DFT results

DFT-r2SCAN run on HfS [P4/nmm] finished: magnetization M = 0.00 μB/atom
DFT-r2SCAN run on kesterite AgCuSe4SnZn finished: magnetization M = 0.00 μB/atom
DFT-r2SCAN run on cubic AgW31 [Fm-3m, cubic] finished: magnetization M = 0.00 μB/atom
HSE06+D3 run on AgC4N3 [Ima2] finished: magnetization M = 0.00 μB/atom
r2SCAN+rVV10 run on RbBiTe2 [R-3m] finished: magnetization M = 0.00 μB/atom
DFT-r2SCAN run on monoclinic Cd31CrO16Te16 [C2, monoclinic] (remark: the magnetic order is undecided) finished: magnetization M = 0.06 μB/atom
vdW-DF-cx run on trigonal BaCa17Ga18S27Se18 [P3m1, trigonal] finished: magnetization M = 0.00 μB/atom
DFT-r2SCAN run on monoclinic Fe8Ge3Mn4Si [C2/m, monoclinic] (remark: the magnetic order is undecided) finished: magnetization M = 0.00 μB/atom